DFT (r2SCAN) predicts that full-Heusler HfMnRh2 has a 400–700 nm absorption cross section per volume of a sphere in water in the small-particle limit of 14 μm²/μm³ and a 700–1350 nm absorption cross section per volume of a sphere in water in the small-particle limit of 5.4 μm²/μm³.
DFT (r2SCAN) gives CoNi3 (Imm2) a B0 of 222 GPa.